CrRh2S4 (Fd-3m); AM05 (remark: doubtful: it includes the strain energy of another functional's geometry); formation energy: -0.4 eV per atom
HfWO4 (P-421m); DFT-PBEsol; formation energy: -2.6 eV per atom
Sc2Rh4Au2B (I4/mmm); DFT-PBEsol; formation energy: -0.7 eV per atom
Ge5C (Fmmm); optB88-vdW (remark: doubtful: it includes the strain energy of another functional's geometry); formation energy: 0.6 eV per atom
PtRh4 (I4/m); optB88-vdW (remark: doubtful: it includes the strain energy of another functional's geometry); formation energy: 0.0 eV per atom
Ga2Te3 (Fmm2); PET-OMAD-S (machine-learned potential) (remark: doubtful: it includes the strain energy of another functional's geometry); formation energy: -0.2 eV per atom [observed: Ga2Te3 (α, F-43m): formation enthalpy -239 kJ/mol]
Fe5Co (P2/m); SevenNet-0 (machine-learned potential); formation energy: 0.0 eV per atom
Ag3BiSe4 (Pc); MACE-MPA-0 (machine-learned potential); formation energy: -0.1 eV per atom